rev-vdW-DF2 run on reaction Cu(cyclo[CCH2CH2CHCHCH2CH2CH])(hfac)* → Cu(hfac)* + cyclo[CCH2CH2CHCHCH2CH2CH]* on Al/Cu-terminated θ-CuAl2(101), hfac: hexafluoroacetylacetonate (remark: this method puts whole depositions too far uphill) finished: reaction energy relative to isolated adsorbed species, without coadsorbate interactions = -0.60 eV
r2SCAN+rVV10//rev-vdW-DF2 run on elementary step SiF(ads) + H(ads) → HF(ads) + Si(ads) on Ir(100) (remark: not checked against measurements) finished: reaction energy relative to isolated adsorbed species, without coadsorbate interactions = 2.42 eV